Formula; Space group; Case; Functional; Remark; Result
NiCr2O7; P21; temperature: 300; Boltzmann equation in r2SCAN+U; without scattering by spins; "r2SCAN+U direction-averaged lattice thermal conductivity κ_L at room temperature 1.70 W/m-K; minimum over directions of the lattice thermal conductivity κ_l at room temperature from Boltzmann transport using r2SCAN with a Hubbard U correction 1.38 W/m-K; ratio of maximum to minimum directional lattice thermal conductivity at room temperature from the Boltzmann transport equation with r2SCAN+U 1.61"
trigonal TmTh2Pt2AgPbSn2; P3m1, trigonal; -; HSEsol; -; ΔE_f -1.0 eV atom⁻¹
monoclinic Li5MgZnAs3; Cm, monoclinic; -; ensemble Monte Carlo (on r2SCAN's valleys corrected by HSE06); -; "(v_peak − v_d(2E_peak))/v_peak for electrons 17 %; peak drift velocity v_p of electrons 1.10 10⁷ cm/s; field E at which electron v_d reaches 90% of v_max 100 kV/cm; Monte Carlo electron mobility along the field 160 cm² V⁻¹ s⁻¹; mean electron energy ⟨E⟩ (F = 100 kV/cm) 0.106 eV; electron ⟨v⟩ over the first 50 nm travelled at F = 100 kV/cm 0.95 10⁷ cm/s"
rhombohedral Ag3Au5S4; R-3m, rhombohedral; (10-11) facet; r²SCAN; may be polar; specific surface energy 0.5 J m⁻²
monoclinic BaAg6Mg2Ge4O12; C2/m, monoclinic; -; r²SCAN; -; "width of the transparency window above the lowest plasmon 1.56 eV; energy width of the hyperbolic regime 1.71 eV; C* value in CIELAB colour space 44; CIE 1976 lightness (L*) 44; redness (a*) 43; CIE b* 9"
Cu4GeO4; I-4m2; -; r2SCAN+U; -; total magnetic moment per atom 0.0 μ_B/atom
cubic Pb2Sn2O7; Fd-3m, cubic; -; r2SCAN+rVV10; -; "plasma energy along the a direction 0.35 eV; plasma frequency ω_p along b 0.35 eV; ω_p (E ∥ c) 0.35 eV; free-carrier plasma frequency along the direction where it is highest 0.35 eV"
cubic Ru3OsSi4; Im-3m, cubic; -; GGA-PBEsol; -; "phonon-limited resistivity along the most conductive direction at room temperature, including spin-orbit coupling 5.03 μΩ-cm; resistivity anisotropy ρ_max/ρ_min with SOC 1.00; electrical resistivity due to phonon scattering at 77 K in the Ziman approximation, with spin-orbit interaction 0.70 μΩ-cm; phonon-limited (1/ρ)(dρ/dT) at room temperature (with SOC) 0.381 % per K; Drude momentum relaxation time at room temperature including spin–orbit interaction 32.8 fs; PBEsol plasma energy including spin-orbit coupling 5.45 eV"